| crystal | space group | case | method | remark | result |
|---|---|---|---|---|---|
| Al₃GaN₃Sb | P3m1 | two-dimensional (2D) nanosheet, 1L | rVV10 | doubtful: the differences between the cells may be largely numerical noise or rounding | work function Φ 4.68 eV |
| Al₅BaInSr₄ | P6̄m2 | - | DFT (LDA) | - | electronic density of states near the Fermi level (within about 0.4 eV) 0.602 states/eV per atom |
| Ca₂Pd₃Sc | P4/mmm | - | optB86b-vdW | doubtful: it includes the strain energy of another functional's geometry | formation enthalpy -0.77 eV/atom |
| InPt₄Sc₃ | R3̄m | neutral missing Sc atom (V_Sc) (14-fold site), supercell size: 32 atoms, reference: pure elements | DFT-PBEsol | - | energy of formation 3.48 eV |
| F₆FeNb | Fm3̄m | neutral Fe-on-Nb antisite defect (Fe_Nb), supercell size: 32 atoms, reference: pure elements | DFT-PBEsol | - | energy of formation 2.96 eV |
| CoFeMnPd₈ | Cm | - | DFT-PBEsol | - | average distance between Fe and its 12 nearest neighbours 2.666 angstrom; average distance between Mn and its 12 nearest neighbours 2.693 angstrom |
| Mo₂S₅TeW | P3m1 | - | ωB97X | - | theoretical largest spacing between adjacent energy levels near the Fermi level 3.999 eV; theoretical ε(lowest unoccupied) − ε(highest occupied) 3.999 eV |
| CoFeNi₄ | Pmm2 | (110) surface, 8.0 Å thick film | SOGGA | - | magnetic moment per atom 1.18 μB per atom |
| CeMnNi₄ | F4̄3m | substitutional Sm on the Ce site (Sm_Ce), site fraction 1/4 | DFT-HSE06 | doubtful | electronic density of states near the Fermi level (within about 0.4 eV) 0.502 states/eV per atom; largest atomic spin magnetic moment 5.530 Bohr magnetons |
| Al3B5P5As3 | P3m1 | S substituting for P (site 1 of 5), 1 in 15 | DFT-HSE06 | doubtful: the cells may differ in a second way, such as a distortion that only some of them made, so their differences needn't come from the stated change | substitution energy E_sub 1.44 eV |
| ordered AlP₀.₂₅As₀.₇₅ | P3m1 | (112̄0) surface, 9.9 Å thick film | DFT-HSE06 | - | ionization potential (IP) 5.98 eV |
| 4Hb-S₂Ta | - | substitutional Gd on the Ta site (Gd_Ta) (site 1 of 2), site fraction 1/12 | rVV10 | - | lattice parameter a 3.439 angstrom; unit-cell parameter c 23.77 angstrom; average bond length at the dopant site (6 nearest neighbors) 2.660 angstrom; relative variation of the volume per atom 2.687 % |
| AsCuGeZr | P4/nmm | - | DFT (LDA) | - | electronic density of states near the Fermi level (within about 0.4 eV) 0.208 states/eV per atom |
| Ba2HfZrSn4O14 | C2 | - | DFT-HSE06 | - | formation enthalpy -2.37 eV/atom |
| Ti4FePd3 | P4/mmm | (110) surface, 8.0 Å film | DFT-r2SCAN | - | work function Φ 4.12 eV |
| Mg6Zr3Sc5 | Amm2 | - | SOGGA11 | doubtful: the cell and its end members may not have kept one structure | mixing energy relative to Mg₃Zr₄ and Mg₃Sc₄ in the I4/mmm structure -14.30 meV atom⁻¹ |
| Ge₆Mn₆Zr | P6/mmm | (101̄1) surface, 7.7 Å thick film | DFT-PBEsol | - | magnetic moment per atom 0.98 μB per atom |
| BiIn₃Te₄ | Pmmn | substitutional Zn on the In site (Zn_In) (site 2 of 2), site fraction 1/12 | DFT-HSE06 | doubtful: it includes the strain energy of another functional's geometry | substitution energy E_sub 0.16 eV |
| PdZn3 | I4/mmm | (100) surface, 5.5 Å film | DFT (LDA) | - | theoretical energy gap 0.00 eV |
| Ni₄Rh₃ | I4/mmm | - | DFT-PBEsol | - | speed of sound (shear waves, polycrystal) 3.287 km s⁻¹; elastic Debye temperature θD 478.6 K |
| Al₁₆Pt₇Ti₆ | Fm3̄m | substitutional Si on the Al site (Si_Al) (13-fold site), site fraction 1/16 | DFT-PBEsol | - | substitution energy E_sub 0.96 eV |
| NiPtY | P6̄2m | - | DFT-PBEsol | - | electronic density of states near the Fermi level (within about 0.2 eV) 0.557 states/eV per atom; Voigt–Reuss–Hill shear modulus 50.40 GPa; polycrystalline Young's modulus (Hill) 135.5 GPa; single-crystal elastic constant C11 211.4 GPa; single-crystal elastic constant C12 121.0 GPa; single-crystal elastic constant C13 108.3 GPa |
| Ti2NbAl3 | Cmmm | In substituting for Al (next to 4 Al, 2 Nb and 6 Ti), 1 in 18 | r2SCAN+SOC | doubtful: it includes the strain energy of another functional's geometry | substitution energy E_sub 0.57 eV |
| ilmenite-type CuO₃V | R3̄ | substitutional Zr on the Cu site (Zr_Cu), site fraction 1/8 | DFT-r2SCAN | - | net μ_spin per cell 3 Bohr magnetons; largest atomic spin magnetic moment 0.766 Bohr magnetons |
| GaRh₂V | P4/mmm | - | DFT-r2SCAN | - | lattice parameter a 2.805 angstrom; unit-cell parameter c 6.849 angstrom |
| AsCaClZn | R3̄m | - | HSE06+D3 | - | theoretical energy gap 1.80 eV |
| CO₄Ti₈ | P4̄m2 | neutral Ti self-interstitial (Tiᵢ), supercell size: 26 atoms, reference: pure elements | DFT-HSE06 | doubtful: it includes the strain energy of another functional's geometry | energy of formation 5.43 eV |
| Pd₃Sn | I4/mmm | (100) surface, 6.1 Å thick film | DFT-r2SCAN | - | electronic density of states near the Fermi level (within about 0.2 eV) 0.376 states/eV per atom |
| 2H beta-GaSe | - | substitutional Ni on the Ga site (Ni_Ga), site fraction 1/16 | r2SCAN+D3(BJ) | - | lattice parameter a 3.768 angstrom; unit-cell parameter c 15.81 angstrom; average bond length at the dopant site (4 nearest neighbors) 2.318 angstrom; relative variation of the volume per atom -1.175 % |
| GaKSe₂ | C2/c | (001) surface, 21.4 Å thick film | optB88-vdW | - | electron affinity 2.76 eV |
| Ag₄Zr | I4/m | (110) surface, 13.9 Å thick film | DFT-HSE06 | - | work function Φ 4.37 eV |
| As₂In₆NP₃ | Cm | - | DFT-PBEsol | - | lattice parameter a 15.19 angstrom; unit-cell edge length b 4.096 angstrom; unit-cell parameter c 9.760 angstrom; β angle of the conventional unit cell 105.8 ° |